Computed values

Task: estimate the AM05 result for the point defect O_N (site 3 of 4) in alpha-germanium nitride (1 of 16 replaced) (remark: doubtful).
Answer: net spin moment of the cell 0.002 μB and largest spin moment on one atom 0.000 μB

Task: estimate the HSE06@PBE result for Cd4ZnSe3S2 (Cm).
Answer: computed band gap 1.65 eV

Q: What does PBE give for the (10-10) surface of VMoN2 (P63/mmc) (4.8 Å film)?
A: The mean distance to the nearest neighbour is 2.017 Å, the distance between the film's outermost nuclei is 3.788 Å and the shortest distance between two atoms is 1.986 Å.

Task: estimate the SevenNet-0+D3(BJ) (machine-learned potential) result for the point defect V_N⁰ (site 3 of 5) in YSc3AlN5 (R3m, No. 160) (30-atom supercell, elemental reference states).
Answer: defect formation energy 3.04 eV

Q: What does WC give for the (010) surface of La2ScInO6 (P21/c) (11.7 Å film)?
A: The electron affinity is 2.67 eV.

Q: What does PBE give for the point defect Ag_Li in Li4SrS2Br2 (P4/mmm, No. 123) (1 of 16 replaced)?
A: The substitution energy is 1.65 eV.

Q: What does PBE give for a (100) slab of InGa2As3 (Imm2, No. 44) (slab thickness = 8.2 Å)?
A: The electron affinity is 3.94 eV.

Task: estimate the PBEsol result for NaPdPb (Fmmm, No. 69).
Answer: lattice constant a 5.666 Å, lattice constant b 9.029 Å, lattice constant c 10.27 Å, density 8.511 g/cm³, mean distance to the nearest neighbour 2.881 Å and mean distance from Pd to its 10 nearest neighbours 2.899 Å

Q: What does PBE give for a (001) slab of Fe2CoO3 (I4/mmm, No. 139) (slab thickness = 19.0 Å)?
A: The net moment is 1.83 μB/atom.

Task: estimate the PBE0@PBE result for a (111) slab of fluorite cadmium fluoride (slab thickness = 12.7 Å).
Answer: computed band gap 5.85 eV
In experiments on bulk CdF2 (Fm-3m), the band gap is 8.0 eV (approximate value).

Q: What does LDA give for PdAuSn8 (C222, No. 21) (remark: doubtful: it includes the strain energy of another functional's geometry)?
A: The energy of formation is -0.19 eV/atom.

Q: What does PBEsol give for a (100) slab of LiAgF2 (Pmn21, No. 31) (slab thickness = 9.4 Å)?
A: The electron affinity is 4.84 eV.

Task: estimate the r2SCAN result for a (001) slab of bcc iron (slab thickness = 5.7 Å).
Answer: density of states within about 0.2 eV of the Fermi level 0.991 states/eV per atom, spin polarisation near the Fermi level -71.26 % and largest spin moment on one atom 3.175 μB

Task: estimate the r2SCAN result for the point defect V_W⁰ in beta-tungsten disilicide (supercell of 27 atoms, under tungsten-rich conditions) (remark: doubtful: it includes the strain energy of another functional's geometry).
Answer: defect formation energy 2.21 eV

Q: What does HSE06 give for the point defect In_Pb in rock-salt lead telluride (1 of 16 replaced)?
A: The net spin moment of the cell is 1 μB and the largest spin moment on one atom is 0.223 μB.

Q: What does RPBE give for the (010) surface of InGa2Al2As5 (Imm2) (6.1 Å film)?
A: The ionization energy is 4.82 eV.